Simulation summary

| formula | symmetry | system | functional | lattice constant a [Å] | lattice constant b [Å] | lattice constant c [Å] | mean distance from the doped site to its 4 nearest neighbours [Å] | change in volume per atom [%] |
|---|---|---|---|---|---|---|---|---|
| MgHg2Zn3S6 | Cm | Cd substituting for Zn (site 3 of 3), 1 in 6 | PBE | 20.95 | 4.022 | 6.605 | 2.532 | 2.192 |